{"compound": "Be2Ge", "space_group": "Fm-3m", "system": "+2.25% biaxial strain in the (110) plane", "method": "MACE-MPA-0 (machine-learned potential)", "atomic volume [Å³/atom]": 13.1}
{"compound": "MoNaSO", "space_group": "R3m", "system": "+2% biaxial strain in the (0001) plane", "method": "r²SCAN+D3(BJ)-ATM", "DOS near E_F (about ±0.2 eV) [states/eV per atom]": 0.419, "avg. Fermi velocity v_F [10⁵ m/s]": 4.558, "E_strain [meV/atom]": 7.174, "mean in-plane normal stress in the tension-positive convention [GPa]": 4.104}